Computed values

HSE06 on r2SCAN geometries run on amorphous mixed oxide of indium, gallium and zinc in the atomic proportions 1:3:6, O atom (bonded to 4 Zn; 3.25 Å from the defect) at interstitial H (charge -1; as a hydroxyl; nearest metals Zn at 2.6 Å, Zn at 2.7 Å, Zn at 2.9 Å, Ga at 3.0 Å and In at 3.2 Å) (remark: such values missed their lab check; a learned potential made the glass; it may ionize in a larger cell; metals trap two of the electrons, and in HSE06 such forms are almost never as stable as charge +1) finished: oxygen-17 quadrupolar coupling C_Q = 2.37 MHz
rev-vdW-DF2 on r2SCAN+rVV10 geometries run on amorphous Y2O3, one He atom, at one cell's lowest site, centred 2.46 Å from the nearest atom of the undisturbed glass, closest contact He to O 2.59 Å (remark: not checked against measurements; a learned potential made the glass) finished: gas insertion energy E_ins (w.r.t. the free gas, negative for binding) = 0.17 eV
ωB97M-V//ωB97X-D3(BJ) run on gas-phase dissociation AlMe2(NC4H8) → AlMe2 + NC4H8, ligand: pyrrolidino (remark: not checked against measurements) finished: BDE(0 K) = 4.10 eV
r2SCAN+rVV10 run on amorphous InGaZnO4 surface with 6.9 OH groups per nm², band of the Ga-O stretch of O bonded to Ga and Ti (mixed with the Ti-O stretch of OH bonded to Ga and Ti; Ti-Cl stretch of Cl bonded to Ti; one mode per cell) at the reacting site after the step O-H* + TiCl4 → O-TiCl3* + HCl, 1.2 nm² cell (remark: such values missed their lab check in r2SCAN+rVV10; one small patch, and a learned potential made the glass; the product may have lower forms) finished: harmonic normal-mode frequency = 471 cm^-1, harmonic frequency of the deuterated isotopologue (D replacing H) = 457 cm^-1